Computed values

When Ti₄ScTe₈ [R3̄m] is calculated with r2SCAN+rVV10, the g(EF) is 0.42 per eV per atom.
When PuTl₃Rb₃Br₈ [R3̄m] is calculated with r2SCAN+U, the Pu–Br nearest-neighbor distance is 3.04 Å, the Tl–Br nearest-neighbor distance is 3.36 Å and the Rb–Br nearest-neighbor distance is 3.42 Å.
When Pt₆Pd₅Nb [Immm] is calculated with DFT (r2SCAN), the ε′(633 nm) is -14 and the absorptive part ε2 of the complex permittivity for 633 nm light is 31.
When VPd₃Se₄ [P4̄3m] is calculated with r2SCAN+rVV10, the magnetization is 0.066 T and the spin polarization at the Fermi level is 29 %.